First-principles data

According to DFT (r2SCAN), CuZnBi (F-43m) has a near-Fermi-level density of states (DOS, window half-width ≈ 0.4 eV) of 0.305 states/eV per atom.

According to r²SCAN+SOC, a Sc substitutional on Nb (next to 4 Mo and 4 Rh) in Nb4Mo3Rh (Pmmm) (on 1 of 16 sublattice sites) has a near-Fermi-level density of states (DOS, window half-width ≈ 0.4 eV) of 0.629 states/eV per atom.

According to DFT-PBEsol, neutral interstitial B in In3S4 (P-1) (35-atom host supercell) has a near-Fermi-level density of states (DOS, window half-width ≈ 0.4 eV) of 0.161 states/eV per atom.

According to DFT-PBEsol, neutral interstitial He in MgLa2Pd2 (P4/mbm) (30-atom host supercell) has a near-Fermi-level density of states (DOS, window half-width ≈ 0.4 eV) of 0.661 states/eV per atom.

According to r²SCAN+rVV10, the neutral F vacancy (site 2 of 3) in AgCu4F8 (C2/m) (26-atom host supercell) has a near-Fermi-level density of states (DOS, window half-width ≈ 0.4 eV) of 0.336 states/eV per atom, a spin polarisation near the Fermi level of -99.91 %, a total magnetic moment per cell of 5 μ_B and a largest on-site spin moment of 0.641 μ_B.

According to DFT (LDA), MgIrRhAl (F-43m) (remark: doubtful) has a near-Fermi-level density of states (DOS, window half-width ≈ 0.4 eV) of 0.365 states/eV per atom.

According to HISS, MoCu5 (R-3c) has a near-Fermi-level density of states (DOS, window half-width ≈ 0.4 eV) of 0.452 states/eV per atom.

According to HISS, a Hf substitutional on Zr in ZrTa2SiC4 (P3m1) (on 1 of 4 sublattice sites) has a near-Fermi-level density of states (DOS, window half-width ≈ 0.4 eV) of 0.329 states/eV per atom.

At the hybrid DFT (HSE06) level, Ta2Si (I4/mcm) shows a near-Fermi-level density of states (DOS, window half-width ≈ 0.4 eV) of 0.415 states/eV per atom.

At the HISS level, a Cl substitutional on O (next to 2 Ti) in Sr3NbTi2O9 (P-3m1) (on 1 of 27 sublattice sites) shows a near-Fermi-level density of states (DOS, window half-width ≈ 0.4 eV) of 0.186 states/eV per atom.

According to r²SCAN+SOC, Ti3Rh3Pt3CuPd2 (P-1) has a near-Fermi-level density of states (DOS, window half-width ≈ 0.4 eV) of 0.513 states/eV per atom and a TiRhPtPd–TiRhPtCu mixing energy (Pmmm endmembers as reference) of -0.312 meV/atom.

At the SG4 level, an Ag substitutional on Pd in PdNi3GeSi3 (R3) (on 1 of 4 sublattice sites) shows a near-Fermi-level density of states (DOS, window half-width ≈ 0.4 eV) of 0.418 states/eV per atom.